Relaxed structures from a DFT study of an O vacancy near the interface of GeO2 on Ge(111)

They can include metastable forms and reference structures, such as a clean host or a free molecule. Learned potentials proposed many of the starting structures, and made any amorphous part.

A periodic cell (Ge238H8O127, charge +1, net moment 1 μB), relaxed in HSE06:
373
Lattice="10.0349 10.4286 0 -14.0489 10.4286 0 0.332 0.7601 27.855" pbc="T T T"
Ge -9.84 10.63 0.821
Ge 2.218 10.623 0.797
Ge -7.852 14.076 0.823
Ge 4.195 14.101 0.812
Ge -7.931 7.2 0.875
Ge 4.122 7.195 0.877
Ge -0.091 0.278 1.01
Ge 2.102 3.617 0.976
Ge 0.004 7.147 0.966
Ge -2.11 10.705 1.001
Ge 0.106 14.021 0.971
Ge -2.008 17.552 1.005
Ge -1.912 3.739 1.114
Ge -3.946 14.158 1.141
Ge -3.855 7.251 1.2
Ge -5.894 10.635 1.188
Ge 6.157 10.66 1.178
Ge -5.867 17.675 1.2
Ge -11.991 9.532 1.502
Ge 0.053 9.546 1.489
Ge -5.929 6.017 1.621
Ge 2.106 6.016 1.613
Ge 2.179 12.937 1.65
Ge -7.932 16.428 1.623
Ge 0.103 16.424 1.616
Ge -9.881 12.942 1.657
Ge -7.938 9.451 1.802
Ge 4.119 9.454 1.789
Ge -1.926 12.985 1.841
Ge 0.088 2.56 1.851
Ge -5.936 12.975 1.87
Ge 6.117 13.001 1.852
Ge -1.911 6.02 1.972
Ge 8.108 9.508 2.046
Ge -3.932 16.441 1.995
Ge -3.932 9.505 2.06
Ge -5.929 6.007 4.121
Ge 2.09 6.015 4.106
Ge -11.954 9.514 4.066
Ge 0.089 9.521 4.059
Ge -9.913 12.957 4.142
Ge 2.137 12.952 4.138
Ge -7.933 16.429 4.123
Ge 0.085 16.433 4.11
Ge -7.935 9.489 4.245
Ge 4.114 9.493 4.235
Ge 0.099 2.549 4.281
Ge -5.943 12.995 4.303
Ge -1.908 12.975 4.275
Ge 6.106 13.007 4.288
Ge -1.908 6.015 4.383
Ge -3.918 9.498 4.447
Ge 8.124 9.498 4.436
Ge -3.923 16.435 4.401
Ge 4.101 4.86 4.945
Ge -9.969 8.326 4.972
Ge 2.075 8.337 4.965
Ge -11.923 11.804 4.997
Ge 0.121 11.807 4.995
Ge 4.112 11.815 5.047
Ge 2.097 15.284 4.95
Ge -3.964 4.891 5.097
Ge 0.135 4.866 5.071
Ge -5.953 8.293 5.072
Ge 6.092 8.291 5.063
Ge -1.861 8.36 5.102
Ge -7.941 11.81 5.055
Ge -3.924 11.851 5.111
Ge 8.115 11.852 5.102
Ge -5.975 15.309 5.11
Ge -1.874 15.287 5.078
Ge -3.872 18.785 5.101
Ge 4.092 4.857 7.411
Ge 2.085 15.283 7.42
Ge -3.967 4.887 7.545
Ge 0.119 4.857 7.512
Ge -9.961 8.326 7.458
Ge -5.956 8.311 7.522
Ge 2.081 8.334 7.452
Ge 6.089 8.311 7.514
Ge -11.936 11.808 7.473
Ge -7.936 11.822 7.501
Ge -3.93 11.848 7.541
Ge 0.106 11.809 7.474
Ge 4.11 11.827 7.495
Ge 8.11 11.85 7.531
Ge -1.889 15.276 7.522
Ge -1.897 8.35 7.564
Ge -5.972 15.31 7.557
Ge -3.904 18.775 7.559
Ge 0.084 0.257 8.311
Ge -1.928 3.75 8.303
Ge 2.13 3.701 8.311
Ge -7.965 7.147 8.304
Ge 4.077 7.15 8.289
Ge 0.108 7.163 8.328
Ge -5.928 10.647 8.301
Ge 6.113 10.646 8.292
Ge -9.931 10.652 8.279
Ge -1.92 10.687 8.325
Ge 2.114 10.659 8.278
Ge -7.99 14.143 8.322
Ge 0.124 14.125 8.326
Ge 4.055 14.144 8.326
Ge -3.935 14.172 8.325
Ge -1.902 17.585 8.329
Ge -3.941 7.198 8.374
Ge -5.947 17.627 8.373
Ge -1.947 3.761 10.742
Ge -9.913 10.658 10.725
Ge 2.13 10.666 10.727
Ge 6.12 10.652 10.74
Ge 2.134 3.716 10.78
Ge -7.954 7.137 10.772
Ge 4.087 7.137 10.753
Ge 0.096 7.153 10.77
Ge -5.92 10.651 10.751
Ge -1.933 10.702 10.777
Ge 10.109 10.701 10.758
Ge -8.016 14.137 10.778
Ge 0.129 14.135 10.8
Ge 4.027 14.141 10.787
Ge -3.957 14.179 10.769
Ge -1.912 17.574 10.77
Ge -3.972 7.189 10.852
Ge -5.97 17.624 10.851
Ge -11.943 9.502 11.409
Ge 0.106 9.507 11.419
Ge 0.08 2.625 11.511
Ge -7.916 9.464 11.522
Ge 4.123 9.458 11.506
Ge -5.99 12.992 11.492
Ge 6.067 12.995 11.469
Ge -1.934 6.06 11.625
Ge 8.12 9.534 11.643
Ge -1.925 13.053 11.555
Ge -3.941 16.485 11.633
Ge -5.988 5.996 11.716
Ge 2.1 6.026 11.665
Ge -3.92 9.522 11.652
Ge -9.966 12.929 11.688
Ge 2.086 12.927 11.719
Ge -7.991 16.428 11.686
Ge 0.09 16.449 11.672
Ge -11.94 9.476 13.796
Ge 0.096 9.485 13.808
Ge 0.098 2.675 13.941
Ge 4.163 9.434 13.941
Ge -5.997 13.015 13.911
Ge 6.066 13.026 13.882
Ge -7.869 9.441 13.957
Ge -1.915 13.106 13.996
Ge -1.976 6.053 14.083
Ge -3.908 9.533 14.137
Ge 8.14 9.562 14.131
Ge -3.982 16.484 14.092
Ge -6.027 5.92 14.233
Ge 2.072 6.061 14.159
Ge -9.98 12.85 14.2
Ge 2.071 12.847 14.247
Ge -8.018 16.356 14.193
Ge 0.056 16.482 14.163
Ge -3.958 11.95 14.632
Ge 8.101 11.982 14.648
Ge -9.942 8.461 14.747
Ge -12.116 11.714 14.711
Ge -3.938 4.827 14.841
Ge 6.158 8.296 14.848
Ge -1.828 8.397 14.785
Ge 2.092 8.469 14.762
Ge -7.869 11.704 14.808
Ge -0.07 11.71 14.759
Ge 4.216 11.7 14.769
Ge -5.945 15.26 14.846
Ge -3.844 18.835 14.771
Ge 0.031 4.96 14.915
Ge -5.895 8.286 14.884
Ge 3.961 4.716 15.036
Ge -1.984 15.405 14.962
Ge 1.925 15.143 15.086
O -2.015 2.174 16.326
H -3.771 4.677 16.348
O -4.147 12.509 16.311
O 4.708 11.081 16.393
O -12.723 11.49 16.384
O -0.65 11.453 16.429
H -5.835 15.172 16.364
O -1.337 8.565 16.508
O -10.099 8.945 16.471
O 1.981 8.942 16.511
O -7.639 11.163 16.502
O -3.417 19.029 16.512
O -5.728 8.312 16.671
O 6.388 8.282 16.661
O 3.789 4.328 16.785
O 1.596 14.717 16.791
O -8.164 7.129 17.292
O 3.918 7.144 17.271
Ge -3.245 20.556 17.327
Ge 0.198 5.332 17.358
Ge -1.229 10.085 17.36
Ge -1.855 15.854 17.409
O -5.843 5.63 17.671
Ge -6.503 7.242 17.805
Ge 5.556 7.276 17.78
Ge 2.384 7.849 17.795
Ge -9.653 7.909 17.799
O -2.88 10.402 17.846
O -7.28 13.523 17.843
O 9.196 10.491 17.929
Ge -3.907 11.799 17.864
Ge 8.237 11.941 17.902
O 4.385 13.347 17.87
O 1.153 3.988 18.008
O 1.174 6.667 17.961
Ge 5.03 11.745 17.953
Ge -7.083 11.794 18.011
O -3.472 16.229 18.03
O -0.887 17.191 18
O -1.35 5.698 18.078
O -0.971 14.488 18.112
O -7.779 16.187 18.084
Ge 2.875 3.87 18.189
Ge 0.755 14.301 18.255
O -5.474 11.326 18.444
O 6.654 11.57 18.519
O -12.135 10.01 18.634
O -10.853 12.633 18.591
O 1.083 12.632 18.648
O -0.141 9.976 18.718
Ge 4.735 14.804 18.748
O -3.228 13.095 18.791
O -1.048 2.743 18.866
O -3.591 4.423 18.999
Ge -7.186 14.81 18.985
O 4.152 10.818 19.147
O -3.514 7.242 19.22
O -5.656 17.888 19.175
Ge -2.547 5.783 19.322
O -9.323 8.642 19.32
O -8.036 11.247 19.331
O -6.279 7.794 19.437
O 5.614 8.177 19.408
O 2.741 8.47 19.397
Ge -4.545 16.495 19.363
O 3.438 4.874 19.525
O -5.55 15.076 19.462
Ge -11.619 11.4 19.572
O 1.359 15.317 19.56
Ge 0.341 11.395 19.687
Ge 4.167 9.296 19.922
Ge -8.926 10.07 20.215
Ge -4.734 7.928 20.267
Ge 7.295 8.114 20.339
O 4.017 14.719 20.326
Ge -0.291 2.58 20.424
O -4.446 9.625 20.422
O -1.142 11.958 20.438
Ge -2.524 12.993 20.377
O -8.06 14.467 20.441
O 1.043 1.484 20.47
O 7.415 9.809 20.524
O -10.409 10.85 20.681
O -2.057 14.575 20.891
Ge -9.668 14.923 20.933
Ge 2.403 15.018 20.912
O -3.836 16.797 20.9
O 0.306 4.097 20.999
O -1.993 5.716 20.954
O -1.59 1.991 21.431
O -3.801 12.331 21.365
O 0.54 6.793 21.637
O 4.316 9.502 21.602
O -8.029 9.64 21.622
O -6.932 17.474 21.69
Ge -0.528 5.396 21.836
O -4.835 7.026 21.767
Ge -4.22 10.694 21.768
Ge -2.625 15.929 21.828
O -1.265 17.05 21.827
O 4.55 5.949 21.886
Ge 7.839 10.863 21.866
O -10.337 13.638 21.878
O 1.882 13.645 21.862
O 2.51 16.409 21.943
O 0.399 9.598 22.52
O -2.828 10.012 22.579
O 9.14 9.973 22.607
O -1.725 19.867 22.643
O -5.663 10.734 22.731
Ge 5.884 6.53 22.847
Ge -6.156 6.604 22.831
O 6.386 11.038 22.786
Ge 0.915 7.954 22.858
Ge -1.057 18.29 23.011
O 2.613 7.957 23.204
Ge 4.018 8.966 23.249
H -3.155 15.539 23.186
H -0.847 5.063 23.27
Ge -8.062 9.06 23.256
O -9.431 8 23.45
O 0.075 12.253 23.425
O -12.075 12.165 23.474
Ge -10.793 13.337 23.524
Ge 1.389 13.394 23.507
O -6.698 8.047 23.633
H -5.457 10.999 23.637
O 5.34 7.935 23.713
H 6.599 11.226 23.71
Ge 0.088 10.595 23.937
O -5.672 5.393 24.029
Ge -11.999 10.508 24.003
O -7.63 15.754 24.01
O 2.664 4.394 24.217
O 0.799 14.863 24.229
O -0.008 7.542 24.284
Ge -2.848 9.767 24.283
Ge -4.9 20.158 24.32
O 4.031 10.274 24.389
O -2.057 17.831 24.372
O -3.235 8.102 24.529
O -8.016 10.33 24.459
O -9.467 12.773 24.52
O 2.679 12.767 24.517
O -5.367 18.509 24.526
O -1.297 10.218 24.885
O -4.029 10.833 24.987
O 8.012 10.861 24.997
O -3.35 20.545 24.953
O 1.344 10.293 25.11
O -10.734 10.292 25.182
Ge -9.259 11.208 25.303
Ge 2.824 11.187 25.273
O -1.988 3.095 25.741
Ge 2.885 5.041 25.816
O -0.144 5.186 25.833
Ge -5.854 5.465 25.777
Ge 0.454 6.823 25.789
O -4.071 13.49 25.764
Ge -7.872 15.817 25.767
O -2.84 5.74 25.891
O 2.178 6.63 25.909
O -2.144 15.501 25.938
Ge 0.941 15.472 25.852
O -4.822 16.156 25.861
Ge -1.578 17.148 25.88
Ge -3.54 7.318 26.036
O 0.146 17.009 26.015
Ge -5.58 17.701 26.04
O 4.516 5.431 26.21
O -5.24 7.022 26.279
O 2.536 15.947 26.296
O -7.273 17.371 26.29
Ge -3.905 11.869 26.382
Ge 8.169 11.908 26.385
Ge -1.656 4.619 26.544
Ge -3.706 14.998 26.576
O -7.218 14.638 26.89
O 4.833 14.69 26.883
O -8.914 11.431 26.978
O 3.17 11.351 26.953
O 2.31 3.992 27.073
O -0.106 7.814 27.084
O 0.39 14.362 27.071
O -2.16 18.167 27.142
O -0.328 1.291 27.183
H -7.622 8.113 27.213
H 4.435 8.086 27.212
O -2.36 11.71 27.179
O -3.09 8.358 27.34
O -5.318 11.401 27.279
O 6.74 11.468 27.27
O -5.134 18.761 27.328

A periodic cell (Ge238H8O127), relaxed in HSE06:
373
Lattice="10.0349 10.4286 0 -14.0489 10.4286 0 0.332 0.7601 27.855" pbc="T T T"
Ge -9.857 10.628 0.799
Ge 2.179 10.644 0.839
Ge -7.88 14.118 0.788
Ge 4.167 14.104 0.815
Ge -7.946 7.209 0.876
Ge 4.086 7.218 0.883
Ge 0.08 14.047 0.95
Ge -0.138 0.286 0.994
Ge 2.086 3.611 0.959
Ge -0.032 7.14 0.981
Ge -2.131 10.716 1.003
Ge -2.028 17.572 0.977
Ge -1.949 3.739 1.136
Ge -3.955 14.173 1.131
Ge -3.883 7.262 1.232
Ge -5.915 10.654 1.167
Ge 6.117 10.654 1.191
Ge -5.886 17.691 1.222
Ge -12.021 9.549 1.484
Ge 0.023 9.545 1.498
Ge -5.952 6.018 1.633
Ge 2.08 6.013 1.608
Ge -9.891 12.949 1.635
Ge 0.08 16.444 1.607
Ge -7.962 16.456 1.624
Ge 2.144 12.96 1.661
Ge 0.066 2.564 1.841
Ge -7.955 9.463 1.795
Ge 4.079 9.465 1.819
Ge -5.962 13 1.836
Ge -1.939 12.999 1.837
Ge 6.085 12.997 1.863
Ge -1.942 6.02 1.997
Ge -3.943 16.453 1.991
Ge -3.96 9.525 2.063
Ge 8.079 9.521 2.065
Ge -5.944 6.009 4.131
Ge 2.072 6.016 4.106
Ge -11.97 9.525 4.055
Ge 0.071 9.523 4.065
Ge -9.923 12.962 4.128
Ge 2.116 12.969 4.146
Ge -7.953 16.441 4.124
Ge 0.072 16.446 4.103
Ge -7.945 9.498 4.239
Ge 0.086 2.553 4.276
Ge 4.093 9.499 4.258
Ge -5.959 13.008 4.277
Ge -1.918 12.985 4.271
Ge 6.086 13.008 4.299
Ge -1.926 6.013 4.403
Ge -3.934 9.51 4.449
Ge -3.93 16.446 4.398
Ge 8.108 9.509 4.452
Ge 4.085 4.863 4.948
Ge -9.982 8.339 4.965
Ge 2.057 8.336 4.975
Ge -11.933 11.812 4.994
Ge -7.951 11.821 5.046
Ge 0.107 11.813 4.999
Ge 2.08 15.296 4.96
Ge -3.981 4.89 5.114
Ge 0.121 4.865 5.083
Ge -5.966 8.299 5.072
Ge 6.076 8.3 5.076
Ge -1.879 8.364 5.104
Ge 4.089 11.823 5.06
Ge -3.94 11.865 5.1
Ge 8.103 11.862 5.114
Ge -5.988 15.319 5.097
Ge -1.88 15.298 5.073
Ge -3.882 18.796 5.105
Ge 4.082 4.861 7.419
Ge 2.077 15.29 7.427
Ge 0.11 4.852 7.527
Ge -9.967 8.335 7.454
Ge -5.963 8.313 7.521
Ge 2.071 8.334 7.46
Ge 6.08 8.317 7.524
Ge -11.941 11.814 7.474
Ge -7.942 11.831 7.493
Ge 0.101 11.815 7.477
Ge 4.099 11.833 7.507
Ge -3.939 11.856 7.53
Ge 8.103 11.855 7.543
Ge -5.982 15.316 7.545
Ge -1.887 15.287 7.513
Ge -3.975 4.888 7.562
Ge -1.906 8.351 7.561
Ge -3.909 18.784 7.565
Ge 0.082 0.265 8.325
Ge -1.938 3.748 8.33
Ge 2.124 3.7 8.33
Ge -7.973 7.153 8.307
Ge 0.098 7.164 8.331
Ge 4.069 7.155 8.303
Ge -9.934 10.66 8.28
Ge -5.936 10.651 8.29
Ge -1.926 10.69 8.311
Ge 2.106 10.66 8.288
Ge 6.105 10.653 8.305
Ge -7.997 14.148 8.326
Ge 0.118 14.132 8.333
Ge 4.045 14.149 8.341
Ge -3.937 14.184 8.296
Ge -1.903 17.594 8.331
Ge -3.947 7.204 8.381
Ge -5.951 17.631 8.371
Ge -9.908 10.663 10.728
Ge -5.922 10.652 10.737
Ge 2.131 10.666 10.737
Ge -3.945 14.191 10.731
Ge 2.134 3.71 10.805
Ge -1.957 3.753 10.774
Ge -7.955 7.137 10.774
Ge 4.088 7.145 10.769
Ge 0.095 7.152 10.77
Ge -1.929 10.701 10.757
Ge 6.119 10.655 10.754
Ge 10.112 10.707 10.776
Ge -8.015 14.14 10.786
Ge 0.128 14.144 10.809
Ge 4.024 14.145 10.802
Ge -5.971 17.623 10.847
Ge -1.904 17.579 10.773
Ge -3.966 7.198 10.859
Ge -11.934 9.507 11.419
Ge 0.106 9.506 11.421
Ge -5.964 12.999 11.448
Ge -7.915 9.46 11.524
Ge 4.126 9.467 11.536
Ge -1.931 13.047 11.524
Ge 6.049 12.99 11.508
Ge 0.076 2.629 11.555
Ge -1.93 6.06 11.634
Ge -3.918 9.54 11.642
Ge 8.123 9.529 11.648
Ge -3.936 16.486 11.618
Ge -5.98 6.006 11.719
Ge 2.099 6.029 11.669
Ge -9.957 12.923 11.718
Ge 2.082 12.928 11.726
Ge -7.988 16.431 11.697
Ge 0.092 16.456 11.698
Ge -11.933 9.477 13.807
Ge 0.113 9.474 13.81
Ge -5.96 13.028 13.852
Ge 6.046 13.005 13.929
Ge 0.09 2.689 13.995
Ge -7.869 9.433 13.96
Ge 4.179 9.44 13.975
Ge -1.923 13.081 13.954
Ge -1.964 6.052 14.09
Ge 8.143 9.541 14.132
Ge -3.9 9.562 14.123
Ge -3.973 16.465 14.074
Ge -5.997 5.943 14.232
Ge 2.076 6.064 14.156
Ge -9.967 12.839 14.245
Ge -8.016 16.361 14.204
Ge 0.054 16.488 14.197
Ge 2.072 12.852 14.251
Ge -12.124 11.706 14.742
Ge -7.802 11.715 14.748
Ge -0.074 11.709 14.732
Ge -3.954 11.968 14.683
Ge 8.09 11.957 14.66
Ge -3.923 4.824 14.849
Ge -1.834 8.404 14.765
Ge -9.943 8.473 14.789
Ge 2.11 8.463 14.778
Ge -5.943 15.251 14.817
Ge -3.833 18.811 14.757
Ge -5.866 8.314 14.885
Ge 6.165 8.289 14.885
Ge 4.189 11.688 14.863
Ge -1.986 15.35 14.927
Ge 3.964 4.724 15.027
Ge 0.045 4.984 14.96
Ge 1.969 15.165 15.058
O -7.18 11.19 16.34
O 7.882 12.509 16.34
H -5.79 15.098 16.326
H -3.744 4.711 16.356
O -12.772 11.442 16.39
O -0.701 11.468 16.39
O -4.07 12.559 16.364
O -1.39 8.576 16.498
O 1.967 8.949 16.503
O -10.046 8.976 16.516
O 4.499 11.072 16.525
O -3.376 18.968 16.491
O 6.387 8.291 16.665
O -5.575 8.363 16.657
O 3.717 4.366 16.756
O 1.788 14.803 16.796
O -8.011 7.277 17.285
Ge -1.257 10.1 17.333
Ge -3.298 20.497 17.32
Ge 0.247 5.396 17.406
O 3.936 7.199 17.355
Ge -1.764 15.678 17.366
O -0.587 16.94 17.606
O -5.712 5.727 17.724
O -7.805 16.063 17.699
Ge -6.367 7.339 17.823
Ge 5.604 7.255 17.828
Ge -9.582 7.86 17.781
O 9.098 10.364 17.813
O 4.567 13.467 17.754
Ge 2.426 7.936 17.852
O -2.888 10.425 17.882
Ge 8.138 11.816 17.9
Ge -3.837 11.883 17.941
O 1.151 4.016 18.046
O 1.226 6.716 18.003
Ge -7.033 11.716 17.979
O -7.699 13.325 17.979
O -0.831 14.325 18.024
O -1.312 5.731 18.118
Ge 4.924 11.788 18.051
Ge 2.875 3.86 18.181
Ge 0.897 14.278 18.188
O -3.161 16.205 18.269
O -10.876 12.596 18.469
O 1.295 12.608 18.514
O -0.093 9.976 18.62
O 6.564 11.492 18.558
O -5.42 11.617 18.615
O -12.211 9.986 18.65
O -1.015 2.593 18.784
Ge -7.251 14.801 18.765
Ge 4.833 14.853 18.755
O -7.965 10.595 18.892
O -2.972 13.07 18.868
O -5.525 14.854 18.897
O -3.515 4.483 19.127
O -3.458 7.313 19.245
O -5.395 17.662 19.284
Ge -2.484 5.863 19.38
O 5.864 7.816 19.448
O -9.56 8.417 19.42
O 2.679 8.675 19.396
O 4.02 11.192 19.388
Ge -4.481 16.168 19.381
O 3.474 4.816 19.523
O -6.206 7.894 19.459
Ge 0.623 11.321 19.524
Ge -11.606 11.39 19.506
O 1.4 15.27 19.549
Ge -8.942 9.894 20.12
Ge 2.764 10.261 20.148
Ge -4.667 8.006 20.297
O 4.056 14.667 20.301
Ge -6.641 18.379 20.274
Ge -0.292 2.525 20.363
O -4.349 9.703 20.406
O 7.689 9.656 20.374
Ge -2.142 12.93 20.398
O -7.916 14.779 20.376
O 1.129 1.538 20.473
O -10.305 10.886 20.543
O -0.723 11.926 20.456
O 0.227 4.086 20.896
Ge -9.561 15.02 20.91
Ge 2.453 14.978 20.894
O -1.93 5.886 21.014
O -1.624 14.48 20.977
O -4.025 15.958 21.033
O -3.41 12.315 21.427
O 8.457 12.336 21.362
O -8.015 9.64 21.557
O 0.655 6.699 21.73
Ge 7.862 10.743 21.716
O -1.541 17.174 21.679
Ge -0.496 5.361 21.849
O -4.813 7.099 21.793
O 3.358 10.076 21.781
Ge -4.075 10.748 21.76
O -6.786 17.487 21.776
O 4.517 6.039 21.866
O 1.93 13.615 21.862
O -10.086 13.685 21.896
Ge -2.511 15.707 21.863
O 2.553 16.386 21.904
O 6.343 10.91 22.537
O 0.38 9.514 22.573
O -2.795 9.912 22.605
O 9.158 9.977 22.597
O -5.569 10.921 22.623
O -1.786 19.957 22.582
Ge -6.149 6.622 22.815
Ge 5.858 6.711 22.756
Ge -1.195 18.343 22.906
Ge 0.935 7.886 22.952
Ge -8.147 9.028 23.18
Ge 3.834 9.164 23.187
H -0.816 4.944 23.263
O -9.537 7.981 23.265
O 5.318 8.265 23.317
H -2.776 15.322 23.297
O 2.603 7.943 23.416
O 0.082 12.211 23.4
O -11.975 12.262 23.399
H 6.474 11.127 23.468
H -5.404 11.166 23.542
Ge -10.666 13.405 23.504
Ge 1.375 13.375 23.491
O -6.778 8.039 23.603
Ge -12.013 10.61 23.942
O -5.66 5.427 24.028
Ge 0.092 10.563 23.953
O -7.773 15.966 24.017
O 2.764 4.449 24.212
O 0.739 14.845 24.186
O -0.075 7.472 24.322
Ge -2.841 9.752 24.316
O -2.114 17.891 24.324
Ge -4.906 20.224 24.304
O -8.075 10.297 24.382
O 4.032 10.3 24.511
O -3.284 8.106 24.576
O -9.413 12.802 24.571
O 2.643 12.81 24.56
O -5.275 18.557 24.561
O -1.291 10.203 24.919
O -3.373 20.73 24.909
O -4.009 10.875 24.96
O 7.941 10.864 24.973
O -10.761 10.322 25.123
O 1.335 10.322 25.151
Ge -9.267 11.198 25.278
Ge 2.808 11.232 25.323
O -2.107 3.089 25.765
Ge 2.897 5.071 25.829
Ge -5.886 5.472 25.771
Ge 0.382 6.767 25.831
O -4.087 13.521 25.768
Ge 0.895 15.479 25.8
Ge -7.924 15.964 25.767
Ge -1.601 17.198 25.818
O -0.196 5.123 25.874
O -2.881 5.748 25.93
O -2.182 15.556 25.891
O -4.876 16.187 25.91
O 0.123 17.034 25.915
O 2.101 6.609 25.983
Ge -3.585 7.321 26.078
Ge -5.572 17.765 26.06
O 2.493 15.941 26.248
O 4.483 5.571 26.293
O -5.287 7.023 26.311
O -7.281 17.5 26.298
Ge -3.911 11.894 26.37
Ge 8.081 11.891 26.373
Ge -1.724 4.594 26.573
Ge -3.722 15.036 26.569
O -7.266 14.739 26.851
O 4.79 14.696 26.884
O -8.91 11.341 26.962
O 3.123 11.436 27.006
O 0.334 14.405 27.048
O 2.344 3.97 27.057
O -0.193 7.764 27.117
O -2.152 18.206 27.105
O -0.414 1.307 27.183
H -7.629 8.111 27.213
H 4.397 8.144 27.222
O -2.373 11.732 27.179
O -5.323 11.405 27.26
O 6.675 11.421 27.28
O -3.136 8.373 27.372
O -5.115 18.799 27.366
